Calculated properties

DFT-LDA predicts that Ag3Ni in Pmmm has a density of states within about 0.2 eV of the Fermi level of 0.466 states/eV per atom and a mean Fermi velocity of 5.306 10⁵ m/s.
DFT (PBEsol) predicts that SrLa2InN in P4/mmm has a density of states within about 0.2 eV of the Fermi level of 0.619 states/eV per atom, a shear modulus (Hill average) of 39.89 GPa, a Young's modulus (Hill average) of 98.40 GPa, an elastic constant C11 of 124.7 GPa, an elastic constant C12 of 42.40 GPa and an elastic constant C13 of 29.80 GPa.